First-principles data

Within DFT (LDA), TiO2 anatase ((101)-oriented film under 0% biaxial strain, space group I41/amd) (remark: not checked against measurements) is found to have a strain energy E_strain relative to the zero-stress cell of 0.0 meV per formula unit and a ½(σ_11 + σ_22) in the film plane (positive when tensile) of 0.0 GPa.